Relaxed structures from a DFT study of the etch step SF6(g) → F and SF5, at the surface (SF6 breaking its S-F bond) on bare zinc-blende ZnS(110)

They can include metastable forms and reference structures, such as a clean host or a free molecule. Learned potentials proposed many of the starting structures, and made any amorphous part.

A slab (F6S31Zn30), relaxed in r2SCAN+rVV10 with the first 24 atoms held:
67
Lattice="11.3905 0 0 0 10.7391 0 0 0 25" pbc="T T F"
S 1.898 3.935 6
S 5.695 3.935 6.001
S 9.492 3.935 6
S 1.898 9.304 6
S 5.695 9.304 6.001
S 9.492 9.304 6
Zn 0 5.002 6.551
Zn 3.797 5.002 6.551
Zn 7.594 5.002 6.551
Zn 0 10.372 6.551
Zn 3.797 10.372 6.551
Zn 7.594 10.372 6.551
S 0 1.351 8.039
S 3.797 1.351 8.039
S 7.594 1.351 8.039
Zn 1.899 2.705 7.959
Zn 5.695 2.704 7.959
Zn 9.492 2.705 7.959
S 0 6.721 8.039
S 3.797 6.72 8.039
S 7.594 6.72 8.039
Zn 1.899 8.074 7.959
Zn 5.695 8.073 7.959
Zn 9.492 8.074 7.959
Zn 0.002 0 9.934
S 1.901 4.002 9.934
S 5.696 4.003 9.933
S 9.494 4.002 9.932
Zn 0.006 5.364 9.932
Zn 3.799 5.37 9.933
Zn 7.594 5.365 9.93
S 1.898 9.372 9.932
S 5.696 9.372 9.931
S 9.493 9.377 9.931
Zn 3.796 10.735 9.931
Zn 7.592 10.738 9.934
S 3.798 1.348 11.821
S 0.004 1.352 11.828
S 7.593 1.35 11.829
S 3.797 6.723 11.824
S 7.597 6.725 11.818
S 11.389 6.723 11.821
Zn 1.905 2.704 11.91
Zn 5.694 2.703 11.906
Zn 9.493 2.701 11.902
Zn 1.896 8.075 11.907
Zn 5.696 8.073 11.906
Zn 9.494 8.079 11.9
Zn 3.796 5.005 13.31
Zn 7.599 5.007 13.299
Zn 11.383 5.006 13.307
Zn 0.003 10.369 13.31
Zn 3.796 10.384 13.331
Zn 7.591 10.368 13.313
S 1.895 3.944 13.864
S 5.7 3.945 13.857
S 9.491 3.935 13.862
S 1.897 9.299 13.864
S 5.696 9.298 13.862
S 9.492 9.305 13.861
F 3.727 1.397 15.226
F 5.578 1.258 16.46
F 3.943 10.52 16.747
S 4.044 1.35 16.79
F 4.138 2.915 16.805
F 2.505 1.436 17.089
F 4.358 1.301 18.326

A slab (F6S31Zn30), relaxed in r2SCAN+rVV10 with the first 24 atoms held:
67
Lattice="11.3905 0 0 0 10.7391 0 0 0 25" pbc="T T F"
S 1.898 3.935 6
S 5.695 3.935 6.001
S 9.492 3.935 6
S 1.898 9.304 6
S 5.695 9.304 6.001
S 9.492 9.304 6
Zn 0 5.002 6.551
Zn 3.797 5.002 6.551
Zn 7.594 5.002 6.551
Zn 0 10.372 6.551
Zn 3.797 10.372 6.551
Zn 7.594 10.372 6.551
S 0 1.351 8.039
S 3.797 1.351 8.039
S 7.594 1.351 8.039
Zn 1.899 2.705 7.959
Zn 5.695 2.704 7.959
Zn 9.492 2.705 7.959
S 0 6.721 8.039
S 3.797 6.72 8.039
S 7.594 6.72 8.039
Zn 1.899 8.074 7.959
Zn 5.695 8.073 7.959
Zn 9.492 8.074 7.959
S 1.898 4.003 9.933
S 5.696 4.003 9.932
S 9.492 4.003 9.933
Zn 0 5.368 9.932
Zn 3.797 5.366 9.931
Zn 7.594 5.367 9.932
S 1.898 9.371 9.932
S 5.696 9.371 9.933
S 9.493 9.373 9.933
Zn 0.001 10.737 9.932
Zn 3.797 10.732 9.928
Zn 7.594 10.736 9.932
S 3.797 1.347 11.815
S 0.002 1.352 11.826
S 7.593 1.351 11.826
S 3.797 6.722 11.823
S 7.596 6.721 11.825
S 11.389 6.718 11.827
Zn 1.903 2.702 11.905
Zn 5.692 2.702 11.904
Zn 9.493 2.702 11.904
Zn 1.896 8.072 11.905
Zn 5.697 8.074 11.906
Zn 9.493 8.074 11.906
Zn 0 4.998 13.313
Zn 3.798 5.005 13.307
Zn 7.598 5.002 13.309
Zn 0.001 10.371 13.311
Zn 3.796 10.385 13.328
Zn 7.592 10.371 13.311
S 1.9 3.938 13.864
S 5.699 3.94 13.86
S 9.493 3.931 13.864
S 1.897 9.301 13.86
S 5.696 9.303 13.861
S 9.492 9.307 13.865
F 3.78 1.451 15.155
F 5.376 1.466 16.711
F 3.816 3.047 16.709
F 2.234 1.489 16.762
S 3.805 1.481 16.751
F 3.794 10.648 16.765
F 3.831 1.508 18.318

A slab (F6S31Zn30), relaxed in r2SCAN+rVV10 with the first 24 atoms held:
67
Lattice="11.3905 0 0 0 10.7391 0 0 0 25" pbc="T T F"
S 1.898 3.935 6
S 5.695 3.935 6.001
S 9.492 3.935 6
S 1.898 9.304 6
S 5.695 9.304 6.001
S 9.492 9.304 6
Zn 0 5.002 6.551
Zn 3.797 5.002 6.551
Zn 7.594 5.002 6.551
Zn 0 10.372 6.551
Zn 3.797 10.372 6.551
Zn 7.594 10.372 6.551
S 0 1.351 8.039
S 3.797 1.351 8.039
S 7.594 1.351 8.039
Zn 1.899 2.705 7.959
Zn 5.695 2.704 7.959
Zn 9.492 2.705 7.959
S 0 6.721 8.039
S 3.797 6.72 8.039
S 7.594 6.72 8.039
Zn 1.899 8.074 7.959
Zn 5.695 8.073 7.959
Zn 9.492 8.074 7.959
S 1.898 4.002 9.933
S 5.695 4.002 9.933
S 9.493 4.003 9.931
Zn 0.001 5.367 9.931
Zn 3.797 5.366 9.932
Zn 7.593 5.365 9.931
S 1.898 9.373 9.932
S 5.695 9.373 9.929
S 9.492 9.373 9.932
Zn 0 10.737 9.932
Zn 3.796 10.737 9.933
Zn 7.593 10.737 9.932
S 3.796 1.35 11.828
S 0 1.351 11.825
S 7.593 1.352 11.825
S -0.001 6.72 11.825
S 3.795 6.72 11.824
S 7.594 6.719 11.823
Zn 1.899 2.704 11.907
Zn 5.694 2.704 11.907
Zn 9.492 2.704 11.904
Zn 1.897 8.074 11.905
Zn 5.695 8.07 11.898
Zn 9.491 8.073 11.905
Zn 3.796 5.004 13.312
Zn 7.593 5.002 13.312
Zn 11.389 5.002 13.312
Zn 3.795 10.37 13.315
Zn 7.594 10.371 13.31
Zn 11.388 10.371 13.311
S 1.898 3.936 13.864
S 5.694 3.936 13.865
S 9.491 3.935 13.863
S 1.895 9.304 13.862
S 5.696 9.3 13.851
S 9.491 9.304 13.863
F 3.696 9.023 16.766
F 5.405 10.416 17.079
F 5.72 8.215 17.225
S 4.753 9.248 17.911
F 3.785 10.282 18.599
F 4.099 8.083 18.744
F 5.808 9.475 19.056

A slab (F6S31Zn30), relaxed in r2SCAN+rVV10 with the first 24 atoms held:
67
Lattice="11.3905 0 0 0 10.7391 0 0 0 25" pbc="T T F"
S 1.898 3.935 6
S 5.695 3.935 6.001
S 9.492 3.935 6
S 1.898 9.304 6
S 5.695 9.304 6.001
S 9.492 9.304 6
Zn 0 5.002 6.551
Zn 3.797 5.002 6.551
Zn 7.594 5.002 6.551
Zn 0 10.372 6.551
Zn 3.797 10.372 6.551
Zn 7.594 10.372 6.551
S 0 1.351 8.039
S 3.797 1.351 8.039
S 7.594 1.351 8.039
Zn 1.899 2.705 7.959
Zn 5.695 2.704 7.959
Zn 9.492 2.705 7.959
S 0 6.721 8.039
S 3.797 6.72 8.039
S 7.594 6.72 8.039
Zn 1.899 8.074 7.959
Zn 5.695 8.073 7.959
Zn 9.492 8.074 7.959
Zn 7.606 0.002 9.945
S 5.722 4.012 9.942
Zn 3.785 5.316 9.881
Zn 11.374 5.328 9.901
S 1.888 9.389 9.898
S 5.699 9.392 9.929
S 9.498 9.387 9.924
Zn 3.79 0.002 9.953
Zn 11.383 0.024 9.961
S 1.893 3.978 9.959
S 9.471 3.982 9.951
Zn 7.624 5.414 9.957
Zn 5.668 2.515 11.72
S 3.858 6.757 11.69
S 11.332 6.7 11.755
S 7.597 6.853 11.821
Zn 1.87 8.025 11.777
S 0.018 1.297 11.879
S 3.76 1.291 11.871
S 7.612 1.327 11.866
Zn 9.534 2.648 11.915
Zn 1.885 2.654 11.977
Zn 5.658 8.243 11.992
Zn 9.562 8.223 11.977
Zn 3.489 5.24 13.245
Zn 7.849 5.173 13.247
Zn 11.385 5.06 13.297
Zn 7.602 10.369 13.462
S 5.673 4.214 13.568
Zn 0.366 10.476 13.648
Zn 3.446 10.467 13.657
S 9.523 3.918 13.891
S 1.856 3.975 13.922
S 1.905 8.79 13.874
S 9.607 9.45 13.906
S 5.593 9.455 13.919
F 1.912 0.873 14.368
F 4.526 2.208 14.992
F 6.791 2.162 14.963
S 5.679 3.193 15.488
F 4.581 4.203 16.048
F 6.835 4.16 16.019
F 5.688 2.456 16.873
